According to DFT (PBEsol), the (100) surface of Ge1 Mn2 Si1 in P21 (4.6 Å thick film) has a vacuum work function of 4.48 eV.
According to optB88-vdW, the (10-10) surface of Hf1 Re1 Si1 in P-62m (12.0 Å thick film) has a vacuum work function of 4.53 eV.
According to rev-vdW-DF2, the (100) surface of orthorhombic platinum silicide (11.2 Å thick film) has a vacuum work function of 5.19 eV. Experimentally, PtSi (Pnma) has a work function of 4.97 eV.
According to DFT (PBE), the (010) surface of Ir1 O4 Rh1 in Cmmm (9.5 Å thick film) has a vacuum work function of 6.15 eV.
According to RPBE, Te incorporated on the Cl sublattice in a sheet of lead chloride (doped with 7.14% tellurium) (remark: doubtful) has a vacuum work function of 6.40 eV.
At the DFT (PBE) level, the (101) surface of Zr2Ni in I4/mcm (4.0 Å film) shows a vacuum work function of 3.54 eV.
At the DFT (PBE) level, the (10-10) surface of stage-1 LiC6 (3.7 Å thick film) shows a vacuum work function of 6.22 eV.
According to DFT (PBE), a film, in (111) orientation, of gold (slab thickness of about 9 Å) has a vacuum work function of 4.99 eV.
At the DFT (PBE) level, the (11-20) surface of C2 Nb1 Ta1 in P-6m2 (5.5 Å thick film) (remark: doubtful: the k-mesh, or the interpolation on it, may be too coarse) shows a vacuum work function of 4.04 eV.
According to DFT (PBEsol), the (11-20) surface of TiCu in P-6m2 (8.1 Å film) has a vacuum work function of 3.27 eV.
According to DFT (PBEsol), the (111) surface of L12 PdAu3 in Pm-3m (4.7 Å thick film) has a vacuum work function of 5.61 eV.
According to optB88-vdW, the (010) surface of Al2 Ni1 in P21/m (7.0 Å thick film) has a vacuum work function of 4.12 eV.
At the DFT (PBE) level, a (0001) film of Cu (about 8 Å thick, with Ru for the outermost Cu) shows a vacuum work function of 5.52 eV.
According to DFT (PBE), the (11-20) surface of Co1 I1 Ni1 Sb1 in P3m1 (7.8 Å thick film) has a vacuum work function of 4.12 eV.
At the DFT (PBE) level, the (001) surface of Co2P in Pnma (13.1 Å film) shows a vacuum work function of 4.86 eV.
According to DFT (PBEsol), the (100) surface of Ge1 Pt2 Si1 in Pmn21 (3.6 Å thick film) has a vacuum work function of 4.93 eV.